r2SCAN predicts that an O atom (bonded to 2 In and 1 Ga; to 3 In and 1 Ga without the defect; 3.39 Å from the defect) at interstitial H (charge +1; as a hydroxyl; nearest metals Ga at 2.5 Å, In at 2.7 Å, Zn at 3.0 Å, In at 3.2 Å and Ga at 3.6 Å) in amorphous InGaZnO4 cooled from the melt at 270 K/ps (remark: such values missed their lab check; a learned potential made the glass; the sign means little, as η is near 1) has a ¹⁷O quadrupolar coupling constant C_Q of -4.65 MHz and an EFG asymmetry parameter η of 0.92.
HSE06 predicts that C_Si–Sn_Si in alpha-quartz SiO2 [P3_221] (charge +1, spin 1/2, about C1 symmetry, nucleus: Si with 4 O at 1.61 to 1.62 Å, 4.16 Å from the atom with the most spin) (remark: the isotropic part lacks core polarization) has a ²⁹Si principal hyperfine coupling constant (smallest in magnitude) of -0.61 MHz, a middle principal silicon-29 HFC value by magnitude of -0.62 MHz and a largest-magnitude principal value of the ²⁹Si hyperfine tensor of -1.73 MHz.